Calculated properties

A Co atom occupying a Sn lattice site (Co_Sn) in tin(IV) sulfide [Fd-3m] was studied in r²SCAN with HSE06 band edges (remark: further charges may be stable), where its full width at half maximum of the emission band at 300 K for electron capture at charge 0 equals 0.28 eV.
Within r²SCAN+rVV10 with HSE06 band edges, interstitial Se (Se_i) in silicon diselenide [I-42d] (remark: further charges may be stable) is found to have a full width at half maximum of the emission band at 300 K for electron capture at charge +1 of 0.30 eV.
A Zr atom occupying a Sc lattice site (Zr_Sc) in ScY3O6 [R-3] (on the 3b lattice site at 0, 0, 0.5) was studied in HSE06, where its spectral width of the emission at T = 300 K (h⁺ capture, initial q = 0) equals 0.73 eV.
Within r²SCAN with HSE06 band edges, interstitial O in KNb3O8 [Cmcm] (remark: further charges may be stable) is found to have a full width at half maximum of the emission band at 300 K for electron capture at charge +1 of 0.82 eV.
Within r²SCAN with HSE06 band edges, a Si atom occupying an Al lattice site (Si_Al) in AlCuSeS [I212121] (remark: further charges may be stable) is found to have a spectral width of the emission at T = 300 K (h⁺ capture, initial q = -1) of 0.45 eV.
Mg on Y's site in Sr6YAl(BO3)6 [R-3] was studied in r²SCAN with HSE06 band edges (remark: further charges may be stable), where its full width at half maximum of the emission band at 300 K for electron capture at charge 0 equals 0.82 eV.
Antisite P on the Ga sublattice (P_Ga) in ordered Ga0.25Al0.75P [P-43m] was studied in DD-RSH-CAM, where its spectral width of the emission at T = 300 K (h⁺ capture, initial q = +1) equals 0.30 eV.
Interstitial Mo (Mo_i) in barium trimolybdate [P21/c] was studied in r²SCAN with HSE06 band edges, where its full width at half maximum of the emission band at 300 K for electron capture at charge +6 equals 0.60 eV.
Within r²SCAN with HSE06 band edges, antisite Mg on the Ge sublattice (Mg_Ge) in magnesium orthogermanate [Pnma] (remark: further charges may be stable) is found to have a full width at half maximum of the emission band at 300 K for electron capture at charge -1 of 0.71 eV.
Ni on Ga's site in beta-Ga2O3 [C2/m] (site 4i at 0.34 0 0.19) was studied in r²SCAN with HSE06 band edges, where its spectral width of the emission at T = 300 K (h⁺ capture, initial q = -1) equals 0.60 eV.
K on Ba's site in BaBi2O6 [P-31m] was studied in r²SCAN with HSE06 band edges, where its full width at half maximum of the emission band at 300 K for electron capture at charge 0 equals 0.59 eV.
A Mg atom occupying an Al lattice site (Mg_Al) in strontium thioaluminate [Fddd] (Wyck. 32h, x/a = 0.08, y/b = 0.3, z/c = 0.25) was studied in r²SCAN with HSE06 band edges (remark: further charges may be stable), where its full width at half maximum of the emission band at 300 K for electron capture at charge 0 equals 0.52 eV.
Within r²SCAN with HSE06 band edges, a F vacancy defect (Vac_F) in tetragonal magnesium fluoride is found to have a spectral width of the emission at T = 300 K (h⁺ capture, initial q = 0) of 0.89 eV.
Within HSE06, a W atom occupying an Al lattice site (W_Al) in wurtzite aluminum nitride [P63mc] (remark: further charges may be stable) is found to have a full width at half maximum of the emission band at 300 K for electron capture at charge +2 of 0.68 eV.
Within r²SCAN with HSE06 band edges, O vacancy in In2Ti2O7 [C2/m] (site 2c at 0 0 0.5) (remark: further charges may be stable) is found to have a spectral width of the emission at T = 300 K (h⁺ capture, initial q = 0) of 0.66 eV.
Within r²SCAN with HSE06 band edges, a Si atom occupying a B lattice site (Si_B) in magnesium pyroborate [P-1] (atomic position 2i: 0.2, 0.68, 0.36) is found to have a spectral width of the emission at T = 300 K (h⁺ capture, initial q = -1) of 1.02 eV.
Interstitial Te (Te_i) in ordered Mg0.125Cd0.875Te [F-43m] was studied in r²SCAN+rVV10 with HSE06 band edges, where its full width at half maximum of the emission band at 300 K for electron capture at charge +1 equals 0.23 eV.
Within r²SCAN with HSE06 band edges, a Pm atom occupying a Ca lattice site (Pm_Ca) in ZrCa2O4 [Pbam] (remark: further charges may be stable) is found to have a spectral width of the emission at T = 300 K (h⁺ capture, initial q = 0) of 0.64 eV.
Within r²SCAN with HSE06 band edges, a Ca vacancy defect (Vac_Ca) in Ca4CN4 [Pnma] (Wyckoff position 4c at (0.38, 0.25, 0.88)) is found to have a full width at half maximum of the emission band at 300 K for electron capture at charge -1 of 0.44 eV.
Within r²SCAN with HSE06 band edges, Si on Al's site in Ba2AlNbO6 [Fm-3m] (remark: further charges may be stable) is found to have a spectral width of the emission at T = 300 K (h⁺ capture, initial q = 0) of 0.63 eV.
Interstitial Y in YB3O6 [Ibam] was studied in r²SCAN with HSE06 band edges, where its spectral width of the emission at T = 300 K (h⁺ capture, initial q = 0) equals 0.70 eV.
A Ga atom occupying a Ti lattice site (Ga_Ti) in β-aluminium titanate [Cmcm] was studied in r²SCAN with HSE06 band edges (remark: further charges may be stable), where its full width at half maximum of the emission band at 300 K for electron capture at charge 0 equals 0.73 eV.
Within r²SCAN with HSE06 band edges, a C atom occupying a N lattice site (C_N) in Ba2BN2F [Pnma] (Wyckoff position 4c at (0.31, 0.25, 0.74)) is found to have a full width at half maximum of the emission band at 300 K for electron capture at charge 0 of 0.52 eV.
Within r²SCAN with HSE06 band edges, a Cl atom occupying an O lattice site (Cl_O) in Sn3TiO8 [Immm] (on the 8m position with fractional coordinates 0.24, 0, 0.19) (remark: further charges may be stable) is found to have a spectral width of the emission at T = 300 K (h⁺ capture, initial q = 0) of 0.59 eV.